1. Zn2Mg2STe3 (space group #25), under uniaxial strain of +1% in the [100] direction: LDA strain energy 0.452 meV per atom, uniaxial stress (+ tensile, − compressive) 0.561 GPa
2. In5As3SO2 (space group #25), under uniaxial strain of -0.8% in the [100] direction: r²SCAN largest As–ligand distance in the first coordination shell 2.660 Å, mean transverse strain ε_trans 0.248 %
3. RuZrLiP (space group #216): SevenNet-0+D3(BJ) (machine-learned potential) min. optical phonon freq. at Γ (imag. as negative) 115.0 cm^-1
4. Cd4K2RbCsAs4 (space group #12): r²SCAN calculated band gap 0.18 eV
5. ZnIr2Ba2 (space group #71): r²SCAN (remark: doubtful) room-temperature resistivity 113.9 uOhm cm
6. Au4Sr4As3P (space group #44), -1% (001) biaxial strain: MACE-MPA-0 (machine-learned potential) volume 26.1 A^3/atom
7. Zn3MgS3Se (space group #160): GGA-PBEsol low-frequency dielectric constant 8.7
8. TlAgTe (space group #129): r²SCAN E_f -0.25 eV/atom [lab value: TlAgTe (Pnma): formation enthalpy = -63.6 kJ/mol (298 K, EMF)]
9. NiFeP (space group #189), [11-20]–[0001] shear strain: +3.6%: r²SCAN net magnetic moment μ 0.74 μB per atom
10. Ge2Si (space group #156), -0.75% (0001) biaxial strain: PET-OMat-S (machine-learned potential) strain energy 1.336 meV per atom, mean biaxial stress (tension positive) -1.277 GPa
11. Ta2VFeCo2 (space group C2/m): PET-OMat-S (machine-learned potential) polycrystalline transverse sound velocity 2.699 km s⁻¹, θD from the mean sound velocity 379.8 K
12. wurtzite GaN (space group P63mc), +1% biaxial strain in the (10-10) plane: PET-MAD-S 1.6 (machine-learned potential) min. optical phonon freq. at Γ (imag. as negative) 141.7 cm^-1
13. TeO3 (space group R-3c), +1.6% uniaxial strain along [0001]: PET-OMat-S (machine-learned potential) strain energy 1.558 meV per atom, uniaxial stress (+ tensile, − compressive) 2.662 GPa
14. Tl3Ca3SeS2Cl3 (space group #8), under uniaxial strain of -1% in the [100] direction: r²SCAN+rVV10 largest Se–ligand distance in the first coordination shell 3.040 Å, mean transverse strain ε_trans 0.299 %
15. beta-MoGe2 (space group I4/mmm): GGA-PBEsol electronic density of states near the Fermi level (within about 0.2 eV) 0.234 states/eV per atom, avg. Fermi velocity vF 3.989 10⁵ m/s, polarization-averaged intraband plasma energy 2.539 eV, intraband plasma frequency ωp (E ∥ ab) 2.189 eV, c-axis Drude plasma frequency 3.124 eV, product of resistivity and electron mean free path, averaged over directions 35.27 10⁻¹⁶ Ω m²
16. Au2NiF8 (space group #12): DSH net magnetic moment μ 0.18 μB per atom